Computed values

According to DFT (r2SCAN), tetragonal Ti<sub>4</sub>Cr<sub>2</sub>AlSn in No. 115 has a ΔH<sub>f</sub> of -0.28 eV/atom.
According to DFT (r2SCAN), monoclinic Mo<sub>2</sub>CoNiPt<sub>3</sub> in No. 8 has a ΔH<sub>f</sub> of -0.26 eV/atom.
According to r²SCAN+U, orthorhombic Mg<sub>14</sub>ZnFeO<sub>16</sub> in No. 47 has an atomic volume of 9.4 A^3/atom.
According to DFT (r2SCAN), HfWN3 in Pnma has an atomic volume of 10.1 A^3/atom.
At the DFT (r2SCAN) level, the orthorhombic NbRe<sub>2</sub>Rh<sub>5</sub> (011) surface in No. 59 shows a vacuum work function of 4.81 eV.
According to DFT (r2SCAN), the hexagonal LuTa<sub>7</sub>O<sub>19</sub> (10-10) surface in No. 188 has a surface energy γ of 1.21 J/m2.
At the r²SCAN+rVV10 level, orthorhombic ZnInTe in No. 38 shows a density of 6.18 g/cm3, an energy above the convex hull of competing phases of 20 meV/atom, an E<sub>coh</sub> per atom of 2.61 eV/atom and an electronic density of states at the Fermi level N(E<sub>F</sub>) of 0.15 per eV per atom.
At the DFT (r2SCAN) level, monoclinic ordered ScSn<sub>0.5</sub>Ge<sub>0.5</sub> in No. 12 shows an atomic volume of 21.4 A^3/atom.